Si46N28B15C11 glass (ρ = 2.865 g/cm³) by r2SCAN+rVV10 (remark: a learned potential made the glass; this method failed its lab check; its conductivities tend to be low) -> harmonic Allen-Feldman heat conductivity at 300 K 1.16 W/(m·K), thermal diffusivity at 300 K 0.548 mm²/s
amorphous N55Si45 at 2.714 g/cm³ by r2SCAN+rVV10 (remark: a learned potential made the glass; this method failed its lab check; its conductivities tend to be low) -> harmonic Allen-Feldman heat conductivity at 300 K 1.27 W/(m·K), thermal diffusivity at 300 K 0.660 mm²/s
Ta2O5–ZrO2–Al2O3 glass (50.8 mol% Ta2O5, 41.3 mol% ZrO2, 7.9 mol% Al2O3) by r2SCAN+rVV10 (remark: a learned potential made the glass; this method failed its lab check; its conductivities tend to be low) -> harmonic Allen-Feldman heat conductivity at 300 K 0.756 W/(m·K), thermal diffusivity at 300 K 0.326 mm²/s
Ga13Ge25Sb32S30 glass (at.%) by r2SCAN+rVV10 (remark: a learned potential made the glass; this method failed its lab check; its conductivities tend to be low) -> harmonic Allen-Feldman heat conductivity at 300 K 0.190 W/(m·K), thermal diffusivity at 300 K 0.128 mm²/s
amorphous Hf51Sr34La15 oxide by r2SCAN+rVV10 (remark: a learned potential made the glass; this method failed its lab check; its conductivities tend to be low) -> harmonic Allen-Feldman heat conductivity at 300 K 0.677 W/(m·K), thermal diffusivity at 300 K 0.310 mm²/s
Si0.85Sr0.15O0.7N0.76 glass by r2SCAN+rVV10 (remark: a learned potential made the glass; this method failed its lab check; its conductivities tend to be low) -> harmonic Allen-Feldman heat conductivity at 300 K 0.896 W/(m·K), thermal diffusivity at 300 K 0.473 mm²/s
HfO2–Al2O3–TiO2 glass (69.4 mol% HfO2, 17.6 mol% Al2O3, 12.9 mol% TiO2) by r2SCAN+rVV10 (remark: a learned potential made the glass; this method failed its lab check; its conductivities tend to be low) -> harmonic Allen-Feldman heat conductivity at 300 K 0.840 W/(m·K), thermal diffusivity at 300 K 0.335 mm²/s
HfO2–Al2O3–TiO2 glass (75.3 mol% HfO2, 12.4 mol% Al2O3, 12.4 mol% TiO2) by r2SCAN+rVV10 (remark: a learned potential made the glass; this method failed its lab check; its conductivities tend to be low) -> harmonic Allen-Feldman heat conductivity at 300 K 0.868 W/(m·K), thermal diffusivity at 300 K 0.338 mm²/s
La2O3–TeO2 glass (15.6 mol% La2O3, 84.4 mol% TeO2) by r2SCAN+rVV10 (remark: a learned potential made the glass; this method failed its lab check; its conductivities tend to be low) -> harmonic Allen-Feldman heat conductivity at 300 K 0.479 W/(m·K), thermal diffusivity at 300 K 0.243 mm²/s
amorphous Hf60Sr33Ti7 oxide by r2SCAN+rVV10 (remark: a learned potential made the glass; this method failed its lab check; its conductivities tend to be low) -> harmonic Allen-Feldman heat conductivity at 300 K 0.697 W/(m·K), thermal diffusivity at 300 K 0.305 mm²/s
Si0.62Mg0.17Ba0.11Al0.1O1.21N0.3 glass by r2SCAN+rVV10 (remark: a learned potential made the glass; this method failed its lab check; its conductivities tend to be low) -> harmonic Allen-Feldman heat conductivity at 300 K 0.880 W/(m·K), thermal diffusivity at 300 K 0.450 mm²/s
amorphous La57Ti43 oxide by r2SCAN+rVV10 (remark: a learned potential made the glass; this method failed its lab check; its conductivities tend to be low) -> harmonic Allen-Feldman heat conductivity at 300 K 0.763 W/(m·K), thermal diffusivity at 300 K 0.334 mm²/s